formula, symmetry, theory, result
Zn2AgNiSr, Cmcm, DFT-PBEsol, density of states within about 0.2 eV of the Fermi level 0.522 states/eV per atom; shear modulus (Hill average) 20.13 GPa; Young's modulus (Hill average) 55.06 GPa; Poisson's ratio (Hill average) 0.368; longitudinal speed of sound in a polycrystal 3.793 km/s; transverse speed of sound in a polycrystal 1.736 km/s
Nb2HfYGe2, P4mm, DFT-r2SCAN, "density of states within about 0.2 eV of the Fermi level 0.655 states/eV per atom; Drude plasma energy (mean over directions) 3.576 eV; Drude plasma energy (in the basal plane) 3.693 eV; Drude plasma energy (along c) 3.330 eV; resistivity times mean free path, ρλ (mean over directions) 15.88 10⁻¹⁶ Ω m²; resistivity times mean free path, ρλ (in the basal plane) 14.74 10⁻¹⁶ Ω m²"